| formula | symmetry | theory | bulk modulus [GPa] |
|---|---|---|---|
| potassium magnesium zinc selenide K2MgZn2Se4 | C2/m | SevenNet-l3i5 (machine-learned potential) | 26 |